Computed values

At the ωB97M-V/SMD//B3LYP-D4 level, H$_2$F$_3$⁻ attack on a Si(CH$_3$)$_2$(NH$_2$)-NHSiH$_3$ cluster representing SiCN with Si–N bond rupture in aqueous medium (3 extra explicit H2O, [etchant] = 1 M, associative pathway) (remark: this method missed its lab check) shows a ΔG$_{RC}$ relative to isolated reactants (T = 25 °C) of -9.7 kJ/mol, an activation free energy ΔG‡ from the isolated reactants to TS1 at 25 °C (H transfer with formation of the Si-F bond) of 9.4 kJ/mol, a relative Gibbs energy of intermediate 1 (adduct, 25 °C, separated reactants = 0) of -25.3 kJ/mol, a Gibbs free energy change from the isolated reactants to the second transition state (hydrogen transfer) at 25 °C of 14.9 kJ/mol, a ΔG(separated reactants → adduct Int2) at 25 °C of -14.1 kJ/mol and a Gibbs energy of the third activated complex (Si-F bond forming) minus the summed Gibbs energies of the individual reactants at 25 °C of 17.8 kJ/mol.
According to ωB97M-V/SMD//B3LYP-D4, HF-induced Ti–O bond scission in TiF$_3$-OSi(OH)$_3$ (a cluster representing titanium silicate) in water (3 extra explicit H2O, [etchant] = 1 M, incoming ligand coordinates to the metal first) (remark: this method missed its lab check; includes the metal's uptake of water; the metal may hold too few waters; forms with a further bridge, which can be much lower, were left out) has a ΔG$_{RC}$ relative to isolated reactants (T = 25 °C) of -35.8 kJ/mol, an activation free energy ΔG‡ from the isolated reactants to TS1 at 25 °C (H transfer with formation of the Ti-F bond) of -4.7 kJ/mol, a relative free energy ΔG of IM1 at 25 °C (bond still intact, new ligand other than water at the metal centre, separated reactants taken as zero) of -42.0 kJ/mol, a Gibbs free energy of the second intermediate (bond intact, new non-water ligand on the metal) relative to the separated reactants at 25 °C of -54.0 kJ/mol, a free energy of the third transition state (Ti-O bond breaking) with respect to the isolated reactants at 25 °C of -13.2 kJ/mol and a relative Gibbs energy of the post-reaction complex (25 °C, separated reactants as zero) of -50.5 kJ/mol.
At the ωB97M-V/SMD//B3LYP-D4 level, Zn–S bond cleavage in Zn(OH)(H$_2$O)$_2$-SH (a cluster model of ZnS) by HBr in aqueous solution (direct mechanism with no adduct intermediate, 3 additional explicit waters, preformed etchant complex at 1 mol/L) (remark: this method missed its lab check; includes the metal's uptake of water; the metal may hold too few waters) shows a ΔG$_{RC}$ relative to isolated reactants (T = 25 °C) of -59.4 kJ/mol, a Gibbs energy of activation Δ‡G at 25 °C referenced to the separated reactants (Zn–Br bond making, Zn–S bond breaking) of -18.0 kJ/mol and a relative Gibbs energy of the post-reaction complex (25 °C, separated reactants as zero) of -26.4 kJ/mol.
At the ωB97M-V/SMD//B3LYP-D4 level, the wet-etch reaction in which aqueous HF$_2$⁻ breaks the Si-Si bond of silicon modeled as a Si(OH)$_3$-SiH$_2$F cluster (3 extra explicit H2O, [etchant] = 1 M, associative pathway) (remark: this method missed its lab check) shows a ΔG$_{RC}$ relative to isolated reactants (T = 25 °C) of 10.1 kJ/mol, a free energy of the Si–F bond-forming transition state TS1 relative to the isolated reactants at 25 °C of 36.7 kJ/mol, a relative Gibbs energy of intermediate 1 (adduct, 25 °C, separated reactants = 0) of 18.5 kJ/mol, a ΔG‡ of TS2 (Si–Si scission, 25 °C) measured from the separated reactants of 54.7 kJ/mol, a Gibbs free energy change at 25 °C from the separated reactants to the second intermediate, with the bond broken and a new group bonded to the central atom of 23.8 kJ/mol and a Gibbs free energy of TS3 (H transfer) relative to the separated reactants at 25 °C of 28.9 kJ/mol.
According to ωB97M-V/SMD//B3LYP-D4, the cleavage of the Al–P bond by HBr in water for the AlCl2(H2O)-PH2 cluster model of AlP (3 additional explicit water molecules, 1 M preassociated etchant, incoming ligand binds to the metal first) (remark: this method missed its lab check; includes the metal's uptake of water; the metal may hold too few waters) has a ΔG$_{RC}$ relative to isolated reactants (T = 25 °C) of 9.0 kJ/mol, a ΔG‡ of the first step (H transfer) measured from the separated reactants at 25 °C of 32.0 kJ/mol, a first-intermediate Gibbs energy relative to separated reactants, bond unbroken and no new group apart from water on the metal at 25 °C of -91.3 kJ/mol, a Gibbs free energy of TS2 (Al–Br bond formation) relative to the separated reactants at 25 °C of -46.2 kJ/mol, a Gibbs free energy of the second intermediate (bond intact, new non-water ligand on the metal) relative to the separated reactants at 25 °C of -65.8 kJ/mol and a free energy of the third transition state (Al-P bond breaking) with respect to the isolated reactants at 25 °C of -64.5 kJ/mol.
At the ωB97M-V/C-PCM//B3LYP-D4 level, aqueous Si-Si bond oxidation by H$_2$O$_2$ with added HF in the SiH$_2$(OH)-SiH$_3$ cluster used to model silicon (extra explicit H2O: 3, etchant: 1 M and preassociated, oxidation: multistep) (remark: this method missed its lab check) shows a ΔG$_{RC}$ relative to isolated reactants (T = 25 °C) of 20.4 kJ/mol, a Gibbs energy change at 25 °C on going from the separated reactants to transition state 1 (Si-O formation accompanied by 5 H transfers) of 69.3 kJ/mol, a free energy ΔG of the reaction intermediate referenced to infinitely separated reactants (adduct, 25 °C) of 37.1 kJ/mol, a ΔG(TS2) vs. separated reactants (Si–O forming, Si–Si and O–O breaking, 2 H transfers, 25 °C) of 106.0 kJ/mol and a relative Gibbs energy of the post-reaction complex (25 °C, separated reactants as zero) of -517.2 kJ/mol.
According to PBE0-D3(BJ)/SMD//B3LYP-D4, the aqueous oxidation of the Ge-H bond of GeH(SiH$_3$)$_2$-H (a SiGe cluster model) by peracetic acid with HF (3 extra waters included explicitly, relative to the preassociated etchant at 1 M, single-step oxidation path) (remark: this method missed its lab check) has a ΔG$_{RC}$ relative to isolated reactants (T = 25 °C) of 25.0 kJ/mol, a Gibbs energy of activation Δ‡G from separate reactants (T = 25 °C, making Ge–O and H–O, breaking Ge–H and O–O, transferring 2 H) of 97.7 kJ/mol and a relative Gibbs energy of the post-reaction complex (25 °C, separated reactants as zero) of -338.8 kJ/mol.
At the ωB97M-V/C-PCM//B3LYP-D4 level, OH⁻ attack on a Zr(OH)$_3$-OZr(OH)$_3$ cluster representing ZrO$_2$ with Zr–O bond rupture in aqueous medium (1 additional explicit water molecule(s), etchant 1 mol/L, hydrolysis pathway) (remark: this method missed its lab check; includes the metal's uptake of water; the metal may hold too few waters; with so few waters the separated reactants lie too high, so the etchant seems too reactive; forms with a further bridge, which can be much lower, were left out) shows a ΔG$_{RC}$ relative to isolated reactants (T = 25 °C) of -149.9 kJ/mol, a Gibbs energy of the activated complex for zirconium–oxygen bond rupture minus that of the isolated reactants at 25 °C of -83.5 kJ/mol and a relative Gibbs energy of the post-reaction complex (25 °C, separated reactants as zero) of -77.5 kJ/mol.
At the PBE0-D3(BJ)/SMD//B3LYP-D4 level, the cleavage of the Ti–O bond by aqueous F⁻ in the TiF$_3$-OTi(OH)$_3$ cluster model of TiO$_2$ (3 extra explicit H2O, [etchant] = 1 M, incoming ligand coordinates to the metal first) (remark: this method missed its lab check; includes the metal's uptake of water; the metal may hold too few waters; forms with a further bridge, which can be much lower, were left out) shows a ΔG$_{RC}$ relative to isolated reactants (T = 25 °C) of -24.4 kJ/mol, an activation free energy ΔG‡ from the isolated reactants to TS1 at 25 °C (H transfer with formation of the Ti-F bond) of -2.3 kJ/mol and a relative free energy ΔG of IM1 at 25 °C (bond still intact, new ligand other than water at the metal centre, separated reactants taken as zero) of -47.7 kJ/mol.
At the PBE0-D3(BJ)/SMD//B3LYP-D4 level, F⁻ attack on the Si-Si bond of SiH$_3$-SiH$_3$ in aqueous solution (silicon cluster model) (1 additional explicit water molecule(s), etchant 1 mol/L, associative pathway) (remark: this method missed its lab check; with so few waters the separated reactants lie too high, so the etchant seems too reactive) shows a ΔG$_{RC}$ relative to isolated reactants (T = 25 °C) of 25.7 kJ/mol, a relative Gibbs energy of intermediate 1 (adduct, 25 °C, separated reactants = 0) of 19.3 kJ/mol, a Gibbs free energy change at 25 °C from the separated reactants to the second intermediate, with the bond broken and a new group bonded to the central atom of 48.0 kJ/mol, a free energy of the third intermediate, with the bond cleaved and a new group attached to the centre, with respect to the isolated reactants at 25 °C of 47.5 kJ/mol, a G$_{rel}$ of the 4th TS (H transfer, 25 °C, zero at separated reactants) of 48.2 kJ/mol and a relative Gibbs energy of the post-reaction complex (25 °C, separated reactants as zero) of -45.5 kJ/mol.
According to ωB97M-V/SMD//B3LYP-D4, the aqueous cleavage of the Si-C bond of SiF3-CH=CH2 (a cluster model of a low-k film, as made or after a plasma) by HF (3 extra explicit H2O, [etchant] = 1 M, associative pathway) (remark: this method missed its lab check) has a ΔG$_{RC}$ relative to isolated reactants (T = 25 °C) of 32.4 kJ/mol, a free energy ΔG of the reaction intermediate referenced to infinitely separated reactants (adduct, 25 °C) of 13.0 kJ/mol, a Gibbs free energy of TS2 (Si–C bond cleavage with 2 H transfers) relative to the separated reactants at 25 °C of 106.6 kJ/mol and a relative Gibbs energy of the post-reaction complex (25 °C, separated reactants as zero) of -78.4 kJ/mol.
At the LC-ωPBE-D3(BJ)/SMD//B3LYP-D4 level, H$_3$PO$_4$-mediated Si–Ge bond hydrolysis in Si(OH)$_3$–GeH$_3$ (SiGe cluster model) in water (3 extra explicit H2O, [etchant] = 1 M, associative pathway) (remark: this method missed its lab check) shows a ΔG$_{RC}$ relative to isolated reactants (T = 25 °C) of 15.6 kJ/mol, a free energy of the Si–O bond-forming transition state TS1 relative to the isolated reactants at 25 °C of 69.9 kJ/mol, a relative Gibbs energy of intermediate 1 (adduct, 25 °C, separated reactants = 0) of 68.1 kJ/mol, a ΔG$_{TS2}$ (Si-Ge breaking + H transfer, T = 25 °C, relative to the free reactants) of 102.3 kJ/mol, a Gibbs free energy change at 25 °C from the separated reactants to the second intermediate, with the bond broken and a new group bonded to the central atom of 83.5 kJ/mol and a ΔG(separated reactants → TS3) at 25 °C with 2 H transfers in TS3 of 77.2 kJ/mol.